First-principles data

PBE+U run on BaEu3I8 (I4/mmm) finished: maximum local spin moment = 6.750 μ_B
PBE+U run on LiMnRuO4 (Imma) finished: maximum local spin moment = 4.030 μ_B
r²SCAN run on manganese selenide (P6_3/mmc), -0.5% uniaxial strain parallel to [0001] finished: maximum local spin moment = 4.215 μ_B, E_strain = 0.264 meV/atom, uniaxial stress σ (positive in tension) = -0.572 GPa
GGA-PBE run on Cr3AuGe6 (C2/m) finished: maximum local spin moment = 2.740 μ_B
r²SCAN run on CeLaSb2Te2 (P4mm), -1.5% uniaxial strain parallel to [100] finished: maximum local spin moment = 0.753 μ_B
GGA-PBEsol run on rutile manganese(II) fluoride (remark: not the ground state) finished: maximum local spin moment = 4.479 μ_B [observed: ordered moment 4.98 μB (rutile, for Mn, extrapolated to 0 K)]
r²SCAN run on Tl2Co2Si2O7 (Ama2) finished: maximum local spin moment = 2.650 μ_B
GGA-PBE run on Cs2Ni2Cl3I3 (Cm), +0.5% uniaxial strain parallel to [001] finished: maximum local spin moment = 1.365 μ_B, E_strain = 0.061 meV/atom, uniaxial stress σ (positive in tension) = 0.156 GPa
r²SCAN run on FeMnVO6 (P4_2nm) finished: maximum local spin moment = 4.030 μ_B
WC run on Cd2Mn3O8 (C2/m), on the lattice of Zn2Mn3O8 finished: maximum local spin moment = 2.672 μ_B
GGA-PBE run on Ge6CoNiAs6 (P21) finished: maximum local spin moment = 0.000 μ_B
HSE06 run on LiMn2Te4 (Fd-3m) finished: maximum local spin moment = 4.115 μ_B